{"compound": "bare Re(0001) substrate", "system": "ordered monolayer of the amine C8H19N (R-NH2 → RNH2*, R = octyl), 1-molecule cell, 3.81 molecules/nm²", "method": "optB88-vdW on rev-vdW-DF2 geometries", "remark": "this kind of calculation missed its lab check; such changes were mostly too negative; noisy by about 0.05 eV", "overlayer-induced change in work function ΔW [eV]": -2.62}